Simulation summary

DFT (r2SCAN) predicts that WMo3N4 (P2/m) (+1.2% biaxial strain in the (010) plane) has a volume of 10.1 Å³ per atom.